crystal & space group & case & functional & volume per atom [Å^3/atom] \\
\hline
Ca2TaPt4Si3 & P-4m2 & - & hybrid DFT (HSE06) & 17.9 \\
YScN2 & C2 & biaxial ε_∥ = +1%, (010) plane & MACE-MPA-0+D3(BJ) (machine-learned potential) & 13.1 \\
BaSrNi6 & R-3m & at 6 GPa & DFT (r2SCAN) & 17.3 \\
TiNiCo2 & P4/mmm & at 2.5 GPa & EAM (force field) & 12.3 \\